DFT results

crystal & space group & theory & cell volume per atom [Å³ per atom] \\
\hline
rhombohedral Sn$_{5}$Ge$_{3}$O$_{12}$ & R$\bar{3}$ & r2SCAN & 16.0 \\